{"formula": "Ge2S3H2", "sg": "R-3, #148", "case": "under 4.5 GPa pressure", "xc": "HSE06+D3", "lattice parameter a [Å]": 9.084, "lattice constant c [Å]": 20.29, "calculated density [g/cm^3]": 3.345, "nearest-neighbor distance averaged over all atoms [Å]": 1.804, "shortest H–X distance (X in the first shell) [Å]": 1.498, "longest H–X distance (X = first-shell neighbor) [Å]": 1.518}
{"formula": "Al3Co2", "sg": "I4/mmm, #139", "xc": "r2SCAN meta-GGA", "lattice parameter a [Å]": 2.924, "lattice constant c [Å]": 14.20, "calculated density [g/cm^3]": 5.438, "nearest-neighbor distance averaged over all atoms [Å]": 2.432}